{"formula": "reaction of adsorbed SiH4 with adsorbed Cl to give adsorbed SiH3 and adsorbed HCl on Mo(321) pre-covered with 7.2 Cl atoms per nm²", "case": "1.11 nm² cell", "xc": "r²SCAN+rVV10//rev-vdW-DF2", "remark": "not checked against measurements; an adsorbed state may be short-lived; it may split as it lands", "reaction energy with each species adsorbed separately [eV]": 0.61}
{"formula": "a 3-atom Nb cluster on bare Si(100), with buckled dimers (p(2×2))", "xc": "r²SCAN+rVV10", "remark": "this method missed its lab check; reactions weren't searched for, so a lower one may exist", "energy difference E(surface bonds broken) − E(lowest intact form) [eV]": -0.12}
{"formula": "Ge(100)-(2×1), with one F on each dimer atom", "case": "etch step (*Ge)2(*GeF)GeF + HF(g) → (*Ge)2GeF2 + *GeHF (HF breaking the Ge-Ge dimer bond), 1.28 nm² cell", "xc": "RPBE//r²SCAN+rVV10", "remark": "not checked against measurements", "E_ads = E(surface + reactant) − E(surface) − E(reactant) [eV]": -0.14}
{"formula": "*SiClF → *SiF + *Cl on the Co/Si-terminated CoSi2(110) facet", "xc": "harmonic transition-state theory on RPBE//rev-vdW-DF2", "log10 of the forward rate coefficient in s⁻¹ at 200 °C": 8.7, "log10 of the forward rate coefficient in s⁻¹ at 300 °C": 9.4, "log10 of the forward rate coefficient in s⁻¹ at 400 °C": 9.9, "base-10 logarithm of the per-site reverse rate constant in s⁻¹ at 300 °C and unit coverages": 6.7}
{"formula": "alpha-aluminum(III) oxide", "case": "lithium-for-aluminum substitution, charge -1, spin 1/2, about C1 symmetry, nucleus: Al with 6 O at 1.86 to 2.01 Å, 2.01 Å from the atom with the most spin", "xc": "r²SCAN on HSE06 geometries", "²⁷Al quadrupolar coupling constant [MHz]": 3.50, "Voronoi spin population of the atom [electrons]": -0.005}
{"formula": "isolated C adatom on the bare NiAl(110) surface", "xc": "r²SCAN+rVV10", "shortest distance to an Ni atom at the transition state of the lowest-barrier hop [Å]": 1.72, "saddle-point height over the outermost atom of the clean surface, lowest-energy hopping path [Å]": 0.86, "Bader charge at the saddle point for the most favorable hop [e]": -1.55, "magnitude of the adatom's Hirshfeld spin moment at the transition state of the lowest-barrier hop [μB]": 0.00}
{"formula": "clean Ru(0001) surface", "case": "band of the rock of CH3 bonded to three Ru (the higher in wavenumber of 2 such; one mode per cell) at the reacting site after the step InMe3 → InMe2* + Me*, 1.0 nm² cell", "xc": "r²SCAN+rVV10", "remark": "such values missed their lab check in r2SCAN+rVV10; the product may have lower forms", "harmonic normal-mode frequency [cm⁻¹]": 468, "harmonic frequency of the deuterated isotopologue (D replacing H) [cm⁻¹]": 354}
{"formula": "P atom replacing Si at the coincident-lattice interface between tetragonal MoSi2(110) and the (0001) face of Ti", "case": "one solute atom per 0.71 nm², matched at 4:9 surface cells, rotated by 0.1°, Ti strained by 2.8% and 2.5%", "xc": "DFT-PBEsol", "remark": "the same calculation in r2SCAN missed its lab check; an idealized interface, with no sites tried inside the Ti; a lower structure may exist; a lower, rearranged form isn't counted; the conductor would break within itself first", "Rice-Wang embrittlement energy per solute atom, signed negative for embrittlers and positive for cohesion enhancers, solute ending up on the Ti fracture surface [eV]": -0.03}